Simulation summary

Crystal; Space group; Theory; Remark; Energy of mixing ΔE_mix (reference states: Sr₂AgAuO₄ and Ba₂AgAuO₄, both in space group C2/m) [meV/atom]
AgAuBaO₄Sr; P1̄; LDA; doubtful: it includes the strain energy of another functional's geometry; 2.467